DFT results

formula, symmetry, case, method, remark, result
In2SiTe, "I-42d, #122", -, r²SCAN, -, density 5.01 g cm⁻³; energy relative to the most stable decomposition products 67 meV/atom; cohesive energy of the solid 3.11 eV atom⁻¹
calcium yttrium aluminate, "I4mm, #107", -, r²SCAN, -, net magnetization 0.0 Bohr magnetons per atom
ClI2Sc, "C2/m, #12", -, r2SCAN+rVV10, -, bulk modulus B 13 GPa
Cr8O21, "P-1, #2", -, HSE, -, net magnetization 0.0 Bohr magnetons per atom
MgMo3S4, "P1, #1", -, r²SCAN, -, bulk modulus B 81 GPa
Nd3Pt8Ga3, C2/m, -, r²SCAN, -, modulus of elasticity in shear 38 GPa; Young's modulus (Y) 104 GPa
Ba2CdO6Ru, "Fm-3m, #225", -, "PBEsol+DMFT at 600 K, paramagnetic", -, mass enhancement m*/m from DFT+DMFT 2.12; Sommerfeld coefficient γ per formula unit from DMFT 62.5 mJ/(mol K²); equal-time local moment from DMFT 2.083 μ_B; long-lived local magnetic moment (DMFT) 1.41 μ_B; PM-state E_gap (DMFT) 0.0 eV
AlCrO6Sb, "P42nm, #102", -, r²SCAN, -, bulk modulus B 236 GPa
ZrTa2Se6, C2/m, -, "the RPA on a reaction (on r2SCAN's orbitals, with some energies from r2SCAN+rVV10)", from its rivals, "V_avg (RPA, vs. Li, lower cutoff 0.05 V) 1.36 V"
ErGaPd, "Pnma, #62", -, r²SCAN, -, density 10.00 g cm⁻³; energy relative to the most stable decomposition products -40 meV/atom; density of states at the Fermi energy 0.52 per eV per atom
InPtTi6, "Pm-3, #200", -, r²SCAN, the magnetic order is undecided, site magnetic moment (max.) 0.31 μ_B; J_s 0.00 T; abs((N_↑ − N_↓)/(N_↑ + N_↓)) at E_F 0.00 %; E(lowest non-FM order) − E(FM) -3 meV per magnetic atom
AlCu4Ti, "P3m1, #156", -, r²SCAN, -, volume per atom 13 Å^3/atom
B2CRe2Sc2, "C2/m, #12", -, r²SCAN, -, net magnetization 0.0 Bohr magnetons per atom
CaN2Ti, "I41/amd, #141", -, r²SCAN, -, formation energy from the elements -1.4 eV atom⁻¹
Ba2SrWO6, Fm-3m, -, r²SCAN, -, bulk modulus B 116 GPa
double perovskite NdO6RuSr2, -, (001)-oriented surface, r²SCAN, -, specific surface energy 1.1 J/m2